DFT results

Ga3Sn (Cmcm) by r2SCAN → real part of the dielectric function at 633 nm -41, imaginary part of the relative permittivity at 633 nm 25